Computed values

Li<sub>4</sub>SeBr<sub>2</sub> (space group R3m, No. 160) by r2SCAN → high-frequency dielectric constant 3.28
Al(SCN)S (space group P2<sub>1</sub>/m, No. 11) by LDA → high-frequency dielectric constant 5.06, lowest Γ-point optical vibrational wavenumber 56 cm^-1, wavenumber of the highest vibrational mode at the Brillouin zone center with TO–LO splitting 2209 cm^-1, combined spectral width of the hyperbolic regions 251 cm^-1, ω<sub>min</sub> of the polar optical modes 56 cm^-1
Nd<sub>2</sub>V<sub>2</sub>O<sub>4</sub>(SeO<sub>3</sub>)<sub>4</sub>·H<sub>2</sub>O (space group C2/c, No. 15) by r2SCAN → high-frequency dielectric constant 3.68, minimum optical vibrational frequency 44 cm^-1, wavenumber of the highest vibrational mode at the Brillouin zone center with TO–LO splitting 3760 cm^-1, largest principal refractive index 1.98, maximum principal-axis Born charge Z* for V 5.55 e
ScAlO<sub>3</sub> (space group R3c, No. 161) by r2SCAN → high-frequency dielectric constant 3.90, lowest Γ-point optical vibrational wavenumber 242 cm^-1, wavenumber of the highest vibrational mode at the Brillouin zone center with TO–LO splitting 803 cm^-1
ZrTaN3 (space group C2/m) by r2SCAN → high-frequency dielectric constant 9.97, minimum optical vibrational frequency -144 cm^-1, wavenumber of the highest vibrational mode at the Brillouin zone center with TO–LO splitting 709 cm^-1, largest principal refractive index 3.26, maximum principal-axis Born charge Z* for Zr 11.11 e
NaNbB<sub>2</sub>O<sub>6</sub> (space group Cc, No. 9) by r2SCAN → high-frequency dielectric constant 3.23
BiHg<sub>2</sub>BeF<sub>7</sub> (space group P1, No. 1) by HSE06 → high-frequency dielectric constant 2.93, lowest Γ-point optical vibrational wavenumber 32 cm^-1, wavenumber of the highest vibrational mode at the Brillouin zone center with TO–LO splitting 867 cm^-1
Cs<sub>2</sub>BiReO<sub>6</sub> (space group P-1, No. 2) by r2SCAN → high-frequency dielectric constant 3.00, lowest Γ-point optical vibrational wavenumber 12 cm^-1, wavenumber of the highest vibrational mode at the Brillouin zone center with TO–LO splitting 996 cm^-1
Ba<sub>5</sub>O<sub>4</sub>(O<sub>2</sub>) (space group Cm, No. 8) by r2SCAN → high-frequency dielectric constant 3.85, lowest Γ-point optical vibrational wavenumber 61 cm^-1, wavenumber of the highest vibrational mode at the Brillouin zone center with TO–LO splitting 934 cm^-1, mean infrared-active phonon frequency 109 cm^-1
RbB<sub>2</sub>F<sub>7</sub> (space group Cm, No. 8) by r2SCAN → high-frequency dielectric constant 1.72
Cs2LiYBr6 (space group Fm-3m) by r2SCAN → high-frequency dielectric constant 3.17
SnICl (space group Pca2<sub>1</sub>, No. 29) by r2SCAN → high-frequency dielectric constant 5.65
ZrTiO4 (space group P2/c) by r2SCAN → high-frequency dielectric constant 5.66, lowest Γ-point optical vibrational wavenumber 141 cm^-1, wavenumber of the highest vibrational mode at the Brillouin zone center with TO–LO splitting 829 cm^-1, mean infrared-active phonon frequency 231 cm^-1, ionic contribution to the static dielectric constant 22.9
LiAl(CN2)2 (space group Pbcn) by r2SCAN → high-frequency dielectric constant 3.49
BaPb3S4 (space group R-3m) by r2SCAN → high-frequency dielectric constant 9.21, lowest Γ-point optical vibrational wavenumber 25 cm^-1, wavenumber of the highest vibrational mode at the Brillouin zone center with TO–LO splitting 258 cm^-1, mean infrared-active phonon frequency 27 cm^-1
half-Heusler TiIrSb by r2SCAN → high-frequency dielectric constant 16.12